formula, space group, case, theory, remark, result
beta-trisilicon tetranitride, "P63/m, no. 176", "complex of a C-for-Si substitution and a N vacancy, charge +1, on the N site with 3 Si at 1.73 Å, atom: C with 3 N at 1.38 to 1.40 Å, part of the defect", PBEsol ΔSCF on r2SCAN geometries, "such values missed their lab check; less sure, as charge may have moved towards the hole", C 1s core-level shift with respect to C_Si in the 0 charge state -0.21 eV
polar orthorhombic (Pca21) HfO2 with Ti on 6.25% of the cation sites, -, "(111) film at -1% biaxial strain, one quasi-random Hf30Ti2O64 cell, single domain, axis 1 the long one and 3 along the polarization as counted from fluorite", DFT-LDA, not checked against measurements, "clamped-film piezoelectric coefficient d33,f along the film normal -1.29 pm/V"
hexagonal dipalladium silicide, "P-62m, no. 189", "vacancy-mediated Pd self-diffusion jump, 2.97 Å jump with fractional vector 0.26, -0.26, 0, from the 3f Pd site to an equivalent one", r2SCAN + a wind-force scattering model, "this method missed its lab check; the crystal distorts easily, so it may depend on the cell; may depend on the cell's size; its sign is often wrong in transition metals", electron-wind coefficient K = Z*_wind ρ for current along the jump (negative for a push along the electron flow) -143 uOhm cm
clean Ru(0001), -, "reaction [C4H9S]* + Hf(NMe2)4 → NMe2* + [C4H9S]Hf(NMe2)3 (Hf(NMe2)4 = tetrakis(dimethylamido)hafnium) at a full inhibitor layer of butanethiol (bound by BuSH → C4H9S* + ½ H2; 5.7 per nm²), 1.57 nm² cell", r2SCAN+rVV10, "not checked against measurements; a surface atom is drawn up, over an unknown barrier; an inhibitor lifts off the surface, over an unknown barrier; from a constrained structure, not a true saddle", transition-state energy relative to the separated reactants 4.79 eV; Ea from the adsorbed state 5.37 eV
the reaction H2* → 2 H* on Si-terminated tetragonal MoSi2(112) precovered with 12.1 Si per nm², -, 1.24 nm² cell, r2SCAN+rVV10//rev-vdW-DF2, the same calculation in rev-vdW-DF2 missed its lab check on clean surfaces' barriers; the surface itself rearranges; the layer rearranges into a lower form than its reference; it binds differently on the clean surface, ΔETS relative to the clean surface (gas-phase reference for both) -0.20 eV
"detachment of the CCHCHCHCH ring from Mo(cyclo[CCHCHCHCH])* on Mo(321), with both the ring and Mo remaining adsorbed", -, -, r2SCAN+rVV10//rev-vdW-DF2, the same calculation in rev-vdW-DF2 missed its lab check, barrier height from the adsorbed reactant to the transition state 0.54 eV
individual O atom on an uncovered TiN(100) substrate, -, -, r2SCAN+rVV10, not checked against measurements; the program warned about an electronic state, "E_ads (vs. isolated atom, negative = bound) -6.107 eV"
"dangling bond on an As atom bonded to one Al, one Ga and one In, near the interface of Al2O3 with As-terminated In0.5Ga0.5As(001)", -, "0.8 Å into the In0.5Ga0.5As from interface 2, the lower As-terminated (001) face of In0.5Ga0.5As against Al2O3", DFT (r2SCAN), one site in one model; a metastable level in HSE06; the carrier is trapped on other atoms nearby; the same calculation in HSE06 failed its lab check on Si and SiC, "ε(0/-1) − E_VBM, In0.5Ga0.5As 0.06 eV"
vacuum-separated Hf0.5Zr0.5O2 (011) slab containing 8 cation layers and constructed from the monoclinic structure (space group P21/c), -, "Hf and Zr in alternate planes, bare", r2SCAN+rVV10, not checked against measurements; the k-mesh can miss a band edge, "χ (bulk CBM, two-surface average) 2.04 eV"
wurtzite ZnO, P63mc, "interstitial Li, charge +1", DFT (r2SCAN), -, average Bader charge of 3 O atoms 1.9 Å from the defect center -1.32 e; average Bader charge of 3 Zn atoms 2.4 Å from the defect center 1.25 e; average Bader charge of 3 Zn atoms 2.5 Å from the defect center 1.25 e; Bader charge of one O atom 2.5 Å from the defect center -1.28 e; average Bader charge of 2 O atoms 2.6 Å from the defect center -1.28 e; average Bader charge of 3 O atoms 3.8 Å from the defect center -1.27 e
Al(111) + 0.9 Cl nm⁻² (terrace), -, "etch step *AlCl + *Cl → AlCl2(g) (the Al is an adatom, and takes Cl from the terrace), 1.10 nm² cell", rev-vdW-DF2//r2SCAN+rVV10, not checked against measurements; the open-shell product is less sure; the saddle may be that of another motion, "overall barrier height with desorption, max(Ej − Ei) for state j after state i 2.17 eV"
t-phase Hf0.5Zr0.5O2 (P42/nmc) with 6.25% Gd (cation-site basis) and 1.56% compensating O vacancies (O-site basis), -, "clamped to the polar phase's (001) plane at -1% biaxial strain, in its own lowest orientation, one quasi-random Hf15Zr15Gd2O63 cell", DFT (PBEsol), "the same calculation in r2SCAN+rVV10 missed its lab check; the tetragonal cell is distorted, and is tetragonal only on average", "mean strain-clamped static permittivity, electronic plus ionic 32.3; zero-frequency relative permittivity along the film normal at constant strain, with the tetrad axis parallel to the normal 23.1; smallest principal component of the clamped static dielectric tensor 22.9; intermediate principal low-frequency dielectric constant at constant strain, ionic plus electronic 35.1; largest principal static εr at constant strain 38.9"
α-cristobalite SiO2(101) with single silanols (one OH per surface Si) at 4.9 per nm², -, "reaction O-SiCl3* + H2O → O-SiCl2(OH)* + HCl (co-reactant's ligand exchange; following O-H* + SiCl4 → O-SiCl3* + HCl; the grafted Si is bonded to one O of the surface), 1.63 nm² cell", RPBE//r2SCAN+rVV10, not checked against measurements, E_ads of the unreacted molecule (negative = bound) -0.39 eV; ΔE_rxn from the separated reactants to the separated products -0.23 eV; E_rxn at the most stable site found (separated products vs. separated reactants) -0.33 eV; energy change from separated reactants to products still adsorbed on the surface -0.34 eV; E_des of the gaseous product 0.11 eV
oxidation of the Ge–Si bond in the SiGe cluster model Ge(SiH3)(OH)2-SiH3 by HO2⁻ in water, -, "no further explicit waters, etchant at 1 mol/L, multistep oxidation", DLPNO-CCSD(T)/CBS//B3LYP-D4 plus ωB97M-V/SMD solvation, "this method missed its lab check; no saddle was found, so a constrained structure stands in for it; with so few waters the separated reactants lie too high, so the etchant seems too reactive", ΔG‡(TS2) with respect to the separated reactants for Ge–Si bond scission at 25 °C -30.5 kJ/mol
aluminium arsenide, -, Au-for-Al substitution, DD-RSH-CAM, "spin-orbit coupling matters here, and is left out; less sure for a partly filled d or f shell", (+1/0) thermodynamic transition level above the valence band edge 0.29 eV; donor ionization energy (+1/0) 1.94 eV; acceptor ionization energy (0/−1) 0.89 eV; (0/−1) thermodynamic transition level below the conduction band edge 1.34 eV; (−1/−2) thermodynamic transition level above the valence band edge 1.43 eV; (−1/−2) thermodynamic transition level below the conduction band edge 0.81 eV
gas-phase dissociative ionization e⁻ + ReMe → Re⁺ + CH3 + 2 e⁻, -, -, B2GP-PLYP-D3(BJ)//ωB97X-D3(BJ), not checked against measurements, 0 K thermochemical threshold energy 9.90 eV